First-principles data

wurtzite AlN(0001) slab between two IrAl(110) contacts held at equal potential, 8 cation planes thick, CsCl-type IrAl strained to fit the film, abrupt single-domain model, polarized from bottom to top, with one N moved from the film's outermost layer into the electrode at the bottom interface, one per 83 Å², neutral cell | LDA on r2SCAN+rVV10 geometries (remark: not checked against measurements; the electrode is strained by up to 5.8%; an electrode reconstructed; the defect may be spread over several sites) | energy to remove that N from the film and insert it into the electrode: 2.74 eV
wurtzite AlN(0001) slab between two RuAl(110) contacts held at equal potential, 8 cation planes thick, CsCl-type RuAl strained to fit the film, abrupt single-domain model, polarized from bottom to top, with one N moved from the film's outermost layer into the electrode at the bottom interface, one per 83 Å², neutral cell | PBEsol on r2SCAN+rVV10 geometries (remark: not checked against measurements; the electrode is strained by up to 6.2%) | energy to remove that N from the film and insert it into the electrode: 1.91 eV